HSE06 hybrid DFT gives F on O's site next to interstitial H in alpha-quartz SiO2 (P3221) a binding energy (positive if they attract) (F_O(+1) + H_i(+1) → F_O–H_i(+2)) of -0.65 eV, a binding energy (positive if they attract) (F_O(+1) + H_i(-1) → F_O–H_i(0)) of 3.65 eV and a binding energy (positive if they attract) (F_O(-1) + H_i(-1) → F_O–H_i(-2)) of -0.55 eV.